Computed values

Mg3CdZn2O6 (Cm), -2% biaxial strain in the (001) plane
functional: DFT (PBEsol)
conduction-band effective mass: 0.24 m0

Sr3O2Se (P-3m1)
functional: AM05
computed electronic band gap: 1.59 eV

In5P3As2 (R3m)
functional: DFT (PBE)
enthalpy of formation: -0.24 eV/atom

WCo2 (P-3m1)
functional: DFT-LDA
remark: doubtful
total magnetic moment per atom: 0.11 μB per atom

CuPt (P4/mmm), at 4.5 GPa
functional: DFT-LDA
mean carrier speed at the Fermi energy: 4.076 10⁵ m/s

Cs4MgCo3F12 (Im-3m)
functional: r2SCAN meta-GGA
total magnetic moment per atom: 0.45 μB per atom

Pb2STe (P4/mmm)
functional: SCAN
enthalpy of formation: -0.43 eV/atom

CuCdSn2O6 (R3)
functional: AM05
computed electronic band gap: 0.00 eV

MnCo (P-6m2)
functional: DFT (PBEsol)
enthalpy of formation: -0.03 eV/atom

GaAlSb2 (P3m1)
functional: PBEsol+D3
elastic Debye temperature θD: 267.3 K

MoSSe (P-3m1), +1.5% uniaxial strain along [0001]
functional: DFT-LDA
strain-induced change in total energy: 0.352 meV atom⁻¹
σ_uniaxial (tensile > 0): 0.690 GPa

Cd2Cr4O9F2 (C2/m)
functional: r2SCAN meta-GGA
total magnetic moment per atom: 0.47 μB per atom